DFT results

Mo (Im-3m), randomly placed Ge atoms on Mo sites, 12.0 per 100 lattice sites; GGA-PBEsol; shortest Ge–Ge distance 2.71 Å; smallest separation between any germanium atom and its nearest molybdenum neighbour 2.61 Å; shortest Mo–Mo distance 2.60 Å